Computed values

* AgSn [Pm-3m]: vdW-DF-C09 volume 21.6 Å³/atom
* trigonal CdS [P3m1], -1.5% isotropic strain within the (0001) plane: r²SCAN lattice constant a 4.099 Å, lattice constant c 34.42 Å, density 4.789 g/cm³, mean distance to the nearest neighbour 2.533 Å, shortest distance from S to its first shell of neighbours 2.533 Å, longest distance from S to its first shell of neighbours 2.538 Å; vs measured: unstrained CdS (P63mc): density = 4.9 g/cm³
* rhombohedral ReAg₂Cl₆ [R3̄], -1.6% isotropic strain within the (0001) plane: rev-vdW-DF2 net moment 0.33 μB/atom
* monoclinic ordered Mg₀.₁₂₅Zn₀.₈₇₅Te [Pm]: GGA-PBEsol hole mass (harmonic mean over directions) 0.236 m_e
* WSeS [P-6m2], -1.2% biaxial strain in the (0001) plane: DFT-LDA hole mass (harmonic mean over directions) 0.864 m_e
* monoclinic AlB₆N₄P₃ [Cm]: LAK theoretical band gap 0.00 eV
* orthorhombic SrCaPI [Pmm2], pressurized to 4.5 GPa: GGA-PBEsol (remark: doubtful) mean electronic relative permittivity 5.228
* orthorhombic Sr₄CoPd₄P₅ [Cmcm]: GGA-PBE energy of formation -0.89 eV/atom
* PtPdNi2Ge4 [Pm], +1% biaxial strain in the (001) plane: WC (remark: doubtful: the average over energy may be far from the value at the Fermi level itself, and can even change the other way) density of states within about 0.2 eV of the Fermi level 0.297 states/eV per atom
* trigonal TaTiC [P3m1]: RPBE energy of formation -0.62 eV/atom
* OsO3 [Pm-3m]: DFT-LDA bulk modulus 270 GPa
* Ti3ZrO8 [Pmm2]: HSEsol theoretical band gap 4.33 eV
* C15 ScAl₂: MACE-MPA-0 (machine-learned potential) volume 18.3 Å³/atom
* monoclinic PdRu₃SiGe₃ [Pm]: SevenNet-0 (machine-learned potential) bulk modulus 135 GPa
* body-centered cubic Ni, pressurized to 10 GPa: WC density of states within about 0.2 eV of the Fermi level 1.709 states/eV per atom, mean Fermi velocity 3.100 10⁵ m/s
* orthorhombic ordered PbTe₀.₅S₀.₅ [Imma]: SevenNet-0 (machine-learned potential) energy of formation -0.33 eV/atom